Within r2SCAN+rVV10, 44.2SnO2·39.5ZnO·16.3Ga2O3 glass (remark: a learned potential made the glass) is found to have a harmonic heat capacity (500 K) of 0.507 J/(g K) and a harmonic heat capacity (600 K) of 0.523 J/(g K).